1. Nd2O3 (R-3c, #167), ion: H, by: interstitial, directions: 3: HSE06 (on a learned potential's structures, which DFT didn't relax again where its forces were small, with any size correction from that potential's own relaxations, and in HSE06's lattice) 3D migration barrier of interstitial H (HSE06) 0.53 eV
2. Na2DyReO6 (P2_1/c, #14), ion: H, by: interstitial, directions: 3: a search for hops corrected in HSE06 (with a learned potential, which alone relaxed some or all structures) 3D migration barrier of interstitial H (HSE06) 0.50 eV